Computed values

HSE06 gives V_O defect in the interface region of SiO2 on GaN(1-100) (1.4 Å from interface 2 in a-SiO2, coordinated by 2 Si) (remark: one site in one model; shallow levels aren't counted) a stable charge state q at E_F = E_V (GaN) of 2 e and a stable charge state at the CBM of GaN of 0.00 e.
HISS gives an N vacancy near the interface of a Si3N4 layer on the polar faces of GaN (interface 1 between GaN (Ga face, (0001)) and amorphous Si3N4, 1.5 Å into the Si3N4, mixed site with 1 Ga and 2 Si neighbours) (remark: one site in one model; shallow levels aren't counted; the defect moves or rebonds away from this site) a stable charge state q at E_F = E_V (GaN) of 1 e and a stable charge state at the CBM of GaN of -1 e.